First-principles data

Crystal & System & Theory & Remark & Result \\
\hline
amorphous Al$_{2}$O$_{3}$ with 7.2 OH per 100 Å² of surface & reaction O-H* + Ru(EtCp)(dmpd) → O-Ru(EtCp)* + Hdmpd (Ru(EtCp)(dmpd) = (2,4-dimethylpentadienyl)(ethylcyclopentadienyl)ruthenium), 1.11 nm² periodic slab model & HSE06-D3(BJ)//r²SCAN+rVV10 & not checked against measurements; one patch of a glass that a learned potential made; the slab has a lower form & ΔE$_{r}$ for forming the adsorbed products from the non-interacting reactants -0.26 eV; reaction energy between isolated reactants and isolated products 0.59 eV; energy cost of desorbing the volatile by-product 0.85 eV \\
N$_{2}$H$_{4}$ + I → NH$_{2}$NH + HI reaction with all species adsorbed on N/Ti-terminated TiN(100) & - & RPBE//rev-vdW-DF2 & not checked against measurements & Δ$_{r}$E for separately adsorbed species 1.60 eV \\
reaction Co(acac)* → Co* + acac* on Co/Si-terminated CoSi(100) & acac: acetylacetonate & rev-vdW-DF2 & this method puts whole depositions too far uphill & Δ$_{r}$E for separately adsorbed species 0.49 eV \\
elementary step SiHCl* → SiH* + Cl* on the Si-terminated (011) surface of IrSi (axes b < a < c) & - & optB88-vdW//rev-vdW-DF2 & not checked against measurements & Δ$_{r}$E for separately adsorbed species 0.03 eV \\
reaction Al(MeCp)(CH3)2* → Al(CH3)2* + (MeCp)* on Al/Sc-terminated Al3Sc(111) & - & r²SCAN+rVV10//rev-vdW-DF2 & this method puts whole depositions too far uphill & Δ$_{r}$E for separately adsorbed species -0.93 eV \\
CHCHCCO* → CHCHC* + CO* on Ir(111) & - & rev-vdW-DF2 & not checked against measurements & Δ$_{r}$E for separately adsorbed species -0.89 eV \\
CH$_{3}$NH(a) → CH$_{2}$NH(a) + H(a) on CoSi$_{2}$(110)-Co/Si & - & rev-vdW-DF2 & not checked against measurements & Δ$_{r}$E for separately adsorbed species 0.48 eV \\
Si(111) with every top Si atom bearing a single Br & etch step (*Si)3SiBr + Br2(g) → (*Si)2SiBr2 + *SiBr (Br2 breaking the Si-Si back bond), in-plane supercell area: 1.15 nm2 & r²SCAN+rVV10 & not checked against measurements; an adsorbed atom ends beneath the surface & energy change of reaction from isolated reactants to product, best site found 3.13 eV \\
p-OSG (SiCOH) with 2 CH3 per 3 Si (cell composition Si$_{27}$C$_{18}$O$_{45}$H$_{54}$) & reaction Si-CH3 + NH3 → Si-NH2 + CH4 of one molecule with one Si-CH3 bond, at one 1.84 Å bond picked for a low transition state and for a low product, with the attacked Si bonded to 3 O and 1 C, and the leaving C to 3 H and 1 Si at angles of 111°, 111° and 111° to the bond & PBE0-D3(BJ) on r²SCAN+rVV10 geometries & the same calculation in r2SCAN+rVV10 missed its lab check on reaction energies; the glass is a bond-switching model & energy of reaction (referenced to the free gas and pristine glass, with the byproduct desorbed to the gas phase, negative when favorable) -0.71 eV \\
the reaction Ru(CO)5* → Ru(CO)4* + CO* on Al-terminated RuAl(100) & - & optB88-vdW//rev-vdW-DF2 & this method puts whole depositions too far uphill & Δ$_{r}$E for separately adsorbed species -0.45 eV \\
the reaction Ta(CH3C(CH2)(CH3)N)* → Ta* + CH3C(CH2)(CH3)N* on Al-terminated Al3Ta(110) & - & optB88-vdW//rev-vdW-DF2 & this method puts whole depositions too far uphill & Δ$_{r}$E for separately adsorbed species 0.99 eV \\
TaNCl$_{2}$* dissociation to TaNCl* + Cl* over ε-TaN(10$\bar{1}$1) with N termination & - & r²SCAN+rVV10//rev-vdW-DF2 & this method puts whole depositions too far uphill & Δ$_{r}$E for separately adsorbed species -0.09 eV \\
SiN:H (amorphous, H content 20 at.%, model Si$_{44}$N$_{62}$H$_{26}$) & reaction Si-N + HBr → Si-Br + H-N of one molecule with one Si-N bond, at one 1.79 Å bond picked for a low transition state, with the attacked Si bonded to 1 H and 3 N, and the leaving N to 1 H and 2 Si at angles of 119° and 126° to the bond & rev-vdW-DF2 on r²SCAN+rVV10 geometries & the same calculation in r2SCAN+rVV10 missed its lab check on reaction energies; the glass is a bond-switching model; the molecule falls apart with no barrier; the attacked bond doesn't fully break; includes a lasting rearrangement of the glass & reaction energy relative to the gas-phase molecule and the pristine glass (negative = exothermic) -0.59 eV \\
scission of surface-bound Co(CH$_{3}$)Cl into surface-bound CoCl and CH$_{3}$ on the Al/Co termination of CoAl(110) & - & rev-vdW-DF2 & this method puts whole depositions too far uphill; the program warned about an electronic state & Δ$_{r}$E for separately adsorbed species -0.50 eV \\
dehydrated amorphous SiO$_{2}$ with 1.4 free OH groups per nm² and strained, exposed Si atoms & reaction MoOCl4 → MoOCl2* + Cl* + Cl* (in which further bonds part too, opening one of the surface's Si-O bonds), 1.45 nm² periodic slab model & ωB97M-V//r²SCAN+rVV10 & not checked against measurements; one patch of a glass that a learned potential made; other bonds change too; the slab has a lower form & ΔE$_{r}$ for forming the adsorbed products from the non-interacting reactants -3.76 eV \\
reaction Rh(C2H4)2(Cp)* → Rh(C2H4)(Cp)* + C2H4* on Rh(111) & - & optB88-vdW//rev-vdW-DF2 & this method puts whole depositions too far uphill & Δ$_{r}$E for separately adsorbed species -1.59 eV \\